Computed values

gas-phase dissociation SnCl2(NEtMe) → SnCl2 + NEtMe
functional: B2GP-PLYP-D3(BJ)//ωB97X-D3(BJ)
remark: not checked against measurements
bond dissociation energy D_0: 1.06 eV

O-deficient orthorhombic Pca2_1 HfO₂ with uncompensated vacancies on 1.56% of the O sites, (111) film at +2% biaxial strain, Hf32O63 cell, uniform polarization reversal with oxygen crossing the cation planes, through Pbcm
functional: r²SCAN+rVV10
mean anion displacement relative to the cations: 0.741 angstrom
path-averaged Z* per anion: -2.05 e

amorphous InGaZnO4 (cooled at 270 K/ps), Ga atom (neighbours O at 1.78, 1.80 and 1.80 Å; nearest metal Ga at 3.17 Å; 2.43 Å from the defect) at an O vacancy (charge +2; the missing O was bonded to 1 In, 1 Ga and 2 Zn; nearest metals In at 2.2 Å, Ga at 2.4 Å, Zn at 2.4 Å, Zn at 2.5 Å and In at 3.6 Å)
functional: r2SCAN
remark: such values missed their lab check; a learned potential made the glass
⁷¹Ga quadrupolar coupling constant C_Q: 60.3 MHz
quadrupolar asymmetry parameter η_Q: 0.20

sphalerite ZnTe, Na_Zn defect
functional: r²SCAN+rVV10
QTAIM charge of the Na atom with the defect in the -1 charge state: 0.79 e

m-ZrO₂, As_Zr defect, in its lowest form at each charge
functional: r2SCAN
remark: not checked against measurements
relaxation volume for q = -1, E_F at the VBM: 7.7 Å3
relaxation volume in charge state -1 with the Fermi level at the conduction band minimum: 7.6 Å3
biaxial strain coefficient of the formation energy ((001) plane, tensile strain positive) in charge state -1, Fermi energy at the valence-band maximum: -76 meV/%
slope of defect formation energy vs. tensile strain, uniaxial stress along [100], charge -1, Fermi level at the valence band edge: -92 meV/%

gaseous In(OiPr)3, name: triisopropoxoindium
functional: ωB97M-V without VV10//ωB97X-D3(BJ)
remark: not checked against measurements
mean static electronic polarizability ⟨α⟩: 23.6 Å3

amorphous GaZnO_x (Ga/Zn = 1/5), Zn atom (neighbours O at 1.85, 2.02 and 2.07 Å; H at 1.67 Å; nearest metal Ga at 2.75 Å; 1.67 Å from the defect) at interstitial H (charge 0; as H on metal; nearest metals Zn at 1.7 Å, Zn at 1.8 Å, Zn at 3.1 Å, Zn at 3.3 Å and Ga at 3.3 Å)
functional: LAK on r²SCAN geometries
remark: a learned potential made the glass; the structure isn't a minimum in HSE06; the isotropic part lacks core polarization; this form is never the stable one in HSE06
⁶⁷Zn isotropic hf coupling: 4.8 MHz
⁶⁷Zn hyperfine tensor eigenvalue closest to zero: 2.4 MHz
principal ⁶⁷Zn hyperfine coupling constant of intermediate magnitude: -4.9 MHz
largest-magnitude principal value of the ⁶⁷Zn hyperfine tensor: 17.1 MHz

gas-phase ion-pair formation e⁻ + SiMe2(OSiMe3)2 → CH3Si(O)(CH3)OSi(CH3)3⁻ + SiMe3⁺ + e⁻, parent molecule: octamethyltrisiloxane
functional: B2GP-PLYP-D3(BJ)//ωB97X-D3(BJ)
remark: not checked against measurements
0 K thermochemical limit for the reaction: 8.82 eV

a-Si₃N₄ with 4.3 NH₂/nm² and 4.3 NH/nm², reaction N-H* + IiPr → N* and (IiPr·H)* (IiPr = 1,3-diisopropylimidazol-2-ylidene), 2.33 nm² cell
functional: r²SCAN+rVV10
remark: one patch of a glass that a learned potential made; the slab has a lower form
Bader charge on the reacting N atom in the transition state: -2.19 e
Bader charge on the reacting H atom in the transition state: 0.42 e
Bader charge on the reacting C atom in the transition state: 0.87 e

Σ3 (112)[11̄0] symmetric tilt CSL boundary in CsCl-type RhAl with Rh substituted by Cl, one solute atom per 0.87 nm²
functional: RPBE
remark: not checked against measurements
impurity segregation energy at the most favourable site with respect to a substitutional lattice site in bulk RhAl (negative = exothermic): -1.46 eV

bare Ru(0001), tricarbonyl(1,3-cyclohexadiene)ruthenium adsorbed on a full inhibitor layer of bis(dimethylamino)dimethylsilane (bound by SiMe2(NMe2)2 → SiC6H17N2* + ½ H2; 1.9 per nm²), less one molecule per cell,, 1.57 nm² cell
functional: transition-state theory on optB88-vdW//r²SCAN+rVV10
remark: not checked against measurements; with estimated vibrations
Arrhenius activation energy of molecular desorption at 250 °C: 3.06 eV
base-10 logarithm of the rate constant for desorption of the intact molecule in s⁻¹ at 150 °C: -15.6
base-10 logarithm of the rate constant for desorption of the intact molecule in s⁻¹ at 250 °C: -8.6
base-10 logarithm of the rate constant for desorption of the intact molecule in s⁻¹ at 350 °C: -3.9

clean Mo(110), surface Mo atom (bonded to 10 Mo, and to S of the adsorbate; level with the adsorbate-free surface's top heavy atom; one of 2 alike) beside the adsorbed product of the step EtSH → SEt* + H* (EtSH dissociates at a bond to H), coverage 0.89 per nm²
functional: RPBE ΔSCF on r²SCAN+rVV10 geometries
remark: its lab check passed, but had no case like this; the product may have lower forms
E_B(Mo 3d5/2) (E_F = 0, calibrated to one experimental line): 227.70 eV
ΔE_B(Mo 3d5/2) relative to the substrate line: -0.19 eV

amorphous Al2O3 with 7.2 OH per nm², tricarbonyl(trimethylenemethane)ruthenium adsorbed on a full inhibitor layer of (dimethylamino)trimethylsilane (bound by SiMe3(NMe2) + H* → SiC3H9* + C2H7N; 2.7 per nm²), less one molecule per cell,, 1.11 nm² cell
functional: r²SCAN+rVV10
remark: one patch of a glass that a learned potential made; the slab has a lower form
shortest distance from the molecule's H to the surface's Al: 2.86 angstrom
precursor Ru height above the top non-hydrogen atom of the undisturbed layer: -0.7 angstrom
sum of the Bader net atomic charges over the adsorbed molecule: -0.01 e

clean NiAl(110) surface, I atom (bonded to 2 Ni and Al of the surface) of reacted HI (split into I (on Al and Ni) and H (on Ni)), coverage 1.08 per nm²
functional: r²SCAN+rVV10
remark: other products may be lower
iodine–nickel bond distance to the surface: 2.66 angstrom
iodine–aluminum bond distance to the surface: 2.89 angstrom
z coordinate relative to the highest non-hydrogen atom of the slab without adsorbate: 2.1 angstrom

Cu self-diffusion along the coincidence interface of Cu(111) with N-terminated wurtzite AlN(000-1), matched at 13:9 surface cells, rotated by 13.9°, AlN strained by -2.2% and -2.2%
functional: RPBE
remark: the same calculation in r2SCAN missed its lab check; an idealized interface
activation energy Q for diffusion parallel to [1̄01], incl. any defect formation: 0.55 eV
activation energy Q for diffusion parallel to [12̄1], incl. any defect formation: 0.55 eV
activation energy in the easiest direction minus the bulk value: -1.14 eV

gas-phase dissociative ionization e⁻ + Zn(tBu)2 → Zn(tBu) + tBu⁺ + 2 e⁻
functional: ωB97M-V//ωB97X-D3(BJ)
remark: not checked against measurements
0 K thermochemical limit for the reaction: 8.99 eV

α-quartz SiO2 (P3221), interstitial B, charge +2, spin 1/2, about C1 symmetry, nucleus: O with 2 Si at 1.59 to 1.63 Å, 2.67 Å from the atom with the most spin
functional: HSE06
remark: this charge is never the stable one
smallest-magnitude principal value of the ¹⁷O hyperfine tensor: -20.0 MHz
intermediate-magnitude principal value of the ¹⁷O hyperfine tensor: -20.2 MHz
¹⁷O HFC principal value A_ii (greatest in magnitude): -44.2 MHz
core correction A_1c to the ¹⁷O Fermi-contact hyperfine coupling: 5.92 MHz

polar Pca2₁ phase of HfO₂ with 6.25 cat.% Sr and compensating vacancies on 3.12% of O sites, (001) film at -2% biaxial strain, one quasi-random Hf30Sr2O62 cell
functional: r²SCAN+rVV10
average Z*_Born(Sr): 2.67 e
average Z*_Born(Hf): 5.15 e
average Z*_Born(O): -2.58 e

orthorhombic Pca2_1 Hf₀.₅Zr₀.₅O₂:La (6.25% of cation sites) with compensating vacancies on 1.56% and additional uncompensated vacancies on 1.56% of the O sites, stress-free, one quasi-random Hf15Zr15La2O62 cell, single domain, axis 1 the long one and 3 along the polarization as counted from fluorite
functional: PBEsol
remark: not checked against measurements; the gap is narrow, which makes responses unsure
stiffness coefficient C44: 81 GPa
stiffness coefficient C55: 76 GPa
stiffness coefficient C66: 107 GPa

bare Rh(111), C atom (bonded to 3 F and C; C-F 1.34 to 1.35 Å, C-C 1.52 Å) of intact adsorbed hexafluoroacetylacetone (enol), coverage 1.01 per nm²
functional: RPBE ΔSCF on r²SCAN+rVV10 geometries
remark: not checked against measurements
core-level C 1s binding-energy shift (relative to C bonded to 3 F and C in gaseous Hhfac, 1.32, 1.34, 1.35 and 1.54 Å from its heavy neighbours, after adding the adsorbate-free surface's work function): -2.50 eV

the reaction Ta((CH3)3CN)(N(CH3)2)N* → Ta((CH3)3CN)(N(CH3)2)* + N* on N-terminated ε-TaN(10-11)
functional: rev-vdW-DF2
remark: this method puts whole depositions too far uphill
reaction energy at infinite separation of the adsorbed species: 0.65 eV

an As dangling bond (backed by three Ga) with added H near the interface of HfO2 on GaAs(110), 0.9 Å into the GaAs from interface 1, the upper (110) face of GaAs against HfO2
functional: HSE06
remark: one site in one model; shallow levels aren't counted; a lower structure may be missing
stable charge state q for E_F anywhere in the GaAs band gap: 0.00 e

amorphous InGaO_x (In/Ga = 2/1), O atom (bonded to 3 In at 2.08 to 2.10 Å), defect-free, quenched sample 1
functional: HSE06 on r²SCAN geometries
remark: such values missed their lab check; a learned potential made the glass
¹⁷O quadrupole coupling constant (C_Q): 5.34 MHz

Si2 W1 (I4/mmm), free-standing [100] nanowire (d = 1.06 nm), 21 atoms per repeat, as W7Si14, 300 K, current along the wire
functional: RPBE on rescaled r²SCAN geometries
remark: not checked against measurements; functionals differ widely on its moments; its moments gain little, and may vanish with more k-points
Sharvin conductance: 4.42 G₀
conductance per unit cross-section in the ballistic limit: 0.383 ×10¹⁵ S/m²
ballistic G/A as a fraction of the bulk value: 2.93
σ/σ_bulk in the constant relaxation time approximation with τ = τ_bulk: 0.929

c-Si, (V_Si–C_Si) defect complex, net spin 1 μB at charge +1 and 0 μB at charge 0
functional: r2SCAN
remark: the spin is unsure; may be a broken-symmetry spin state; this method missed its lab check
E(+/0) - E_VBM: 0.06 eV
E_CBM - E(+/0): 0.71 eV

O vacancy decorated with 2 H atoms near the amorphous Al₂O₃/amorphous InGaZnO₄ interface, 5.1 Å into the amorphous Al2O3 from interface 2
functional: HSE06
remark: one site in one model; one charge is only metastable; the passivant doesn't stay bonded at the defect; includes a wider rearrangement of the stack; an unsure charge correction; this method missed its lab check
(+4/+2) charge transition level above the a-InGaZnO₄ VBM: 2.80 eV

gas-phase electron-impact dissociative ionization AsCl + e⁻ → As⁺ + Cl + 2e⁻
functional: CCSD(T)//ωB97X-D3(BJ)
remark: not checked against measurements; an atom's spin-orbit lowering may be too small
0 K thermochemical limit for the reaction: 12.77 eV

conversion of Ta(N(CH₃)₂) to Ta plus N(CH₃)₂ (all adsorbed) on a TaSi₂(101̄2) slab terminated by Si atoms
functional: harmonic transition-state theory on rev-vdW-DF2
remark: this method missed its lab check on barriers; the surface itself rearranges
log10 of the forward rate coefficient in s⁻¹ at 200 °C: -1.5
log10 of the forward rate coefficient in s⁻¹ at 300 °C: 0.8
log10 of the forward rate coefficient in s⁻¹ at 400 °C: 2.4
log10 of the reverse rate constant in s⁻¹ at 300 °C, per site at unit coverages: 8.5

the gas-phase reaction Al(iPr-amd)I2 → AlHI2 + CH3CH(CH3)NC(CH3)NC(CH3)CH3, iPr-amd: N,N'-diisopropylacetamidinate
functional: PBE0-D3(BJ)
remark: the same calculation in ωB97M-V missed its lab check on main-group barriers; the saddle lies below the separated products; a bond opens before this saddle, over an unknown barrier
ΔH‡ at 298 K for one step: 180.1 kJ/mol
single-step activation entropy at 298 K and 1 bar: -17 J/(mol K)

the aqueous conversion of [Ti(NH3)(OH)4] (trigonal bipyramidal, singlet) to [Ti(NH3)(OH)4(H2O)] (octahedral, singlet), balanced by liquid water
functional: ωB97M-V/SMD//B3LYP-D4 with 12 explicit outer waters and a learned potential's vibrations
remark: not checked against measurements; unsure by about 10 kJ/mol
Gibbs energy change under standard-state conditions at 25 °C: 2.0 kJ/mol

the aqueous cleavage of the Si-H bond of SiH(GeH3)F-H (a cluster model of SiGe) by F⁻, 3 further explicit waters, etchant at 1 mol/L, associative path
functional: PBE0-D3(BJ)/SMD//B3LYP-D4
remark: this method missed its lab check
reactant-complex free energy at 25 °C, referenced to the free reactants: 40.1 kJ/mol
relative Gibbs energy of the intermediate adduct (25 °C, separated reactants taken as zero): 5.2 kJ/mol
Gibbs energy of the second transition state relative to the separated reactants (Si-O forms, Si-H breaks and 2 H transfers, 25 °C): 88.7 kJ/mol
relative free energy of the product complex (PC) at 25 °C, with the sum of the isolated reactants set to zero: -69.6 kJ/mol

pristine wurtzite ZnO(101̄0), reaction ZnCl2(THF)2* + 2 H* (on O) → Zn vacancy holding 2 H + ZnCl2(THF)2(g) at a top Zn atom (originally bonded to 3 O), 1.34 nm² cell
functional: r²SCAN+rVV10
remark: not checked against measurements; a state may be metastable
etch product desorption energy: 3.16 eV